{"compound": "a single Au adatom at a B step (with a triangular microfacet) of Hf(0001)", "method": "r²SCAN+rVV10", "remark": "this method missed its lab check on barriers; the slab's magnetism may be an artefact", "upper-terrace diffusion barrier (hopping) [eV]": 0.235, "diffusion barrier for hopping along the lower step edge [eV]": 0.399, "interlayer hopping barrier Ea, upper step edge → lower terrace [eV]": 0.684, "Ehrlich–Schwoebel barrier for hopping (step-descent saddle energy minus terrace saddle energy) [eV]": 0.501}
{"compound": "H_O (one H on an O site) in amorphous In-Sn-Zn oxide with In:Sn:Zn = 1:1:1", "system": "site-averaged value", "method": "DD-PBE0 + transition-state theory with r²SCAN prefactors", "remark": "a learned potential made the glass; not checked against measurements; in r2SCAN it would probably ionise first at some sites", "common logarithm of the jump frequency in s⁻¹, lowest-barrier step from H on a metal to a hydroxyl group, charge +1, 100 °C": -2.0, "common logarithm of the jump frequency in s⁻¹, lowest-barrier step from H on a metal to a hydroxyl group, charge +1, 250 °C": 2.4, "common logarithm of the jump frequency in s⁻¹, lowest-barrier step from H on a metal to a hydroxyl group, charge +1, 400 °C": 4.9}